Calculated properties

C15H15N5O2 (P-1, No. 2) was studied in r2SCAN+rVV10, where its d_NN(H–O) equals 0.98 Å, its d_NN(H–N) equals 1.03 Å, its d_NN(C–H) equals 1.08 Å and its d_NN(C–N) equals 1.32 Å.

Within DFT (r2SCAN), Ba8AuSn2 (C2/m) is found to have a d_NN(Ba–Au) of 3.46 Å and a d_NN(Ba–Sn) of 3.53 Å.